Simulation summary

1. baddeleyite (O2Zr), vacant O site adjacent to a Ca-for-Zr substitution, charge -1, spin 1/2, on the O site with 3 Zr at a mean 2.09 Å, about C1 symmetry, nucleus: Zr with 7 O at 2.06 to 2.27 Å, 3.4 Å from the atom with the most spin: hybrid DFT (HSE06) (remark: not checked against measurements) ⁹¹Zr quadrupole coupling constant CQ -26.6 MHz, η_EFG 0.32
2. ordered Hf0.5Zr0.5O2 [Pc], O self-interstitial adjacent to a W-for-Hf substitution, polar orthorhombic phase, Hf and Zr in alternate (001) planes, charge -2, spin 1, about C1 symmetry, nucleus: Zr with 8 O at 2.06 to 2.87 Å, 3.51 Å from the atom with the most spin: DD-PBE0 on HSE06 geometries (remark: not checked against measurements) ⁹¹Zr quadrupole coupling constant CQ -17.8 MHz
3. O4SiZr [I41/amd], vacant O site adjacent to a La-for-Zr substitution, charge 0, spin 1/2, about Cs symmetry, nucleus: Zr with 8 O at 2.10 to 2.28 Å, 3.64 Å from the atom with the most spin: DD-PBE0 on HSE06 geometries (remark: this charge is never the stable one) ⁹¹Zr quadrupole coupling constant CQ 24.3 MHz, net spin within the atom's Voronoi cell 0.010 electrons